{"formula": "Cu2O", "sg": "Pn-3m", "case": "Pb on Cu's site", "xc": "r2SCAN meta-GGA", "minimum Pb–O interatomic distance in charge state +1 [angstrom]": 2.36, "displacement of Pb from the lattice site in charge state +1 [angstrom]": 0.04, "minimum Pb–O interatomic distance in charge state -1 [angstrom]": 2.41, "displacement of Pb from the lattice site in charge state -1 [angstrom]": 0.48}
{"formula": "cubic SrTiO3", "sg": "Pm-3m", "case": "Pb on Ti's site", "xc": "r2SCAN meta-GGA", "minimum Pb–O interatomic distance in charge state 0 [angstrom]": 2.08, "displacement of Pb from the lattice site in charge state 0 [angstrom]": 0.00, "minimum Pb–O interatomic distance in charge state -2 [angstrom]": 2.25, "displacement of Pb from the lattice site in charge state -2 [angstrom]": 0.26}